## AgIn4 (110) surface in I4/mmm, No. 139, 9.3 Å thick film
hybrid DFT (HSE06) results
calculated band gap: 0.0 eV

## Li4Os4PbSn3V4 in P-43m, No. 215
M08-SO results
calculated band gap: 2.9 eV

## H2Hf2Pd (101) surface in I4/mmm, No. 139, 9.2 Å thick film
r2SCAN+SOC results
calculated band gap: 0.0 eV

## BiC2SnY4 (11-20) surface in P-6m2, No. 187, 9.0 Å thick film
HISS results
calculated band gap: 0.0 eV

## As4CdSi2Zn in C2, No. 5
hybrid DFT (HSE06) results
calculated band gap: 1.7 eV

## HgTeCl in P-1
GW (G₀W₀@r2SCAN) results
calculated band gap: 1.4 eV

## Co5Ir3Mo8 in Fmm2, No. 42
optB88-vdW results
calculated band gap: 0.0 eV

## O7PV3 (11-20) surface in R3m, No. 160, 12.0 Å thick film
HISS results
calculated band gap: 3.8 eV